According to r²SCAN, O6PbSrZr2 (space group P4mm, No. 99) (remark: doubtful: it includes the strain energy of another functional's geometry) has a formation energy per atom of -3.11 eV/atom. Measurements on TiMn2 (P63/mmc) find a = 4.835, c = 7.933 Å (C14). According to r²SCAN, TiMn2 (space group P63/mmc) has a lattice constant a of 4.699 Å, a unit-cell edge length c of 7.765 Å, a ρ_calc of 7.055 g cm⁻³, a mean NN distance of 2.454 Å, a minimum first-shell coordination distance d_min of Ti of 2.756 Å and a maximum distance from Ti to its first-shell neighbors of 2.910 Å. At the PBE0@PBE level, a sheet of Sn2PtSSe5 shows a calculated VBM–CBM gap of 2.37 eV. According to HSE06@PBE, BGaP2 (space group P3m1, No. 156) (+1.6% (0001) biaxial strain) has a calculated Eg^dir of 1.666 eV. According to r²SCAN, CHfNSi (space group Cm, No. 8) has a mean atomic volume of 11.0 Å^3/atom. According to PBE, SnGePb14 (space group P-4m2) has a formation energy per atom of 0.25 eV/atom. As measured, CdSe (P63mc) has a band gap of 1.74 eV (300 K). According to TASK, cadmoselite (cadmium selenide) has a calculated VBM–CBM gap of 2.02 eV. According to HSEsol, In2ScAlN4 (space group Pm) has a calculated VBM–CBM gap of 2.02 eV.